Calculated properties

the study of adsorption in HSE06+D4 (starting from r²SCAN's structures) run on Sc5Hf3N8 (R-3m, No. 166), (01-12) face finished: adsorption energy of oxygen from HSE06 with the D4 dispersion correction = -0.31 eV
the study of adsorption in HSE06+D4 (starting from r²SCAN+rVV10's structures) run on PbPr2Se4 (I-42d, No. 122), (100) face finished: adsorption energy of oxygen from HSE06 with the D4 dispersion correction = 1.11 eV, adsorption energy of sulfur from HSE06 with the D4 dispersion correction = -0.25 eV, ΔE_O* − ΔE_S* at the HSE06-D4 level = 1.366 eV
the study of adsorption in HSE06+D4 (starting from r²SCAN's structures) run on Sc5ZrN4 (C2/m, No. 12), (100) face finished: adsorption energy of oxygen from HSE06 with the D4 dispersion correction = -4.06 eV
the study of adsorption in HSE06+D4 (starting from r²SCAN's structures) run on MgBe2P2 (P-3m1, No. 164), (0001) face finished: adsorption energy of oxygen from HSE06 with the D4 dispersion correction = 0.64 eV, adsorption energy of sulfur from HSE06 with the D4 dispersion correction = -0.20 eV, ΔE_O* − ΔE_S* at the HSE06-D4 level = 0.839 eV
the study of adsorption in HSE06+D4 (starting from r²SCAN+rVV10's structures) run on ordered CuGa0.5Al0.5Te2 (I-4, No. 82), (100) face finished: adsorption energy of oxygen from HSE06 with the D4 dispersion correction = 0.37 eV, adsorption energy of sulfur from HSE06 with the D4 dispersion correction = -1.36 eV, ΔE_O* − ΔE_S* at the HSE06-D4 level = 1.722 eV
the study of adsorption in HSE06+D4 (starting from r²SCAN+rVV10's structures) run on MgZn2Se3 (Cc, No. 9), (010) face finished: adsorption energy of oxygen from HSE06 with the D4 dispersion correction = 1.85 eV, adsorption energy of sulfur from HSE06 with the D4 dispersion correction = 0.47 eV, ΔE_O* − ΔE_S* at the HSE06-D4 level = 1.382 eV
the study of adsorption in HSE06+D4 (starting from r²SCAN's structures) run on Cu2MgSnS4 (I-42m), (001) surface finished: adsorption energy of oxygen from HSE06 with the D4 dispersion correction = 2.04 eV, adsorption energy of sulfur from HSE06 with the D4 dispersion correction = 1.16 eV, ΔE_O* − ΔE_S* at the HSE06-D4 level = 0.877 eV
the study of adsorption in HSE06+D4 (starting from r²SCAN's structures) run on AlB2-type tantalum diboride (P6/mmm, No. 191), (10-11) face finished: adsorption energy of oxygen from HSE06 with the D4 dispersion correction = -1.40 eV